According to r2SCAN, Lu3SeSF5 (space group R3m, no. 160) has a ρ of 8.47 g/cm3, an energy relative to competing phases of 70 meV/atom and a cohesion energy of 5.88 eV per atom.
In the lab, I2O5 (P21/c) shows a density of 4.98 g/cm³ (298 K). According to r2SCAN, I2O5 (space group P21/c, no. 14) has a ρ of 5.04 g/cm3, an energy relative to competing phases of -57 meV/atom and a cohesion energy of 2.61 eV per atom.
At the r²SCAN+U level, Li2OsVO6 (space group R3, no. 146) shows a ρ of 6.13 g/cm3 and an energy relative to competing phases of 67 meV/atom.
At the r²SCAN+rVV10 level, RhTeCl (space group P-3m1, no. 164) shows a ρ of 6.32 g/cm3 and a cohesion energy of 3.90 eV per atom.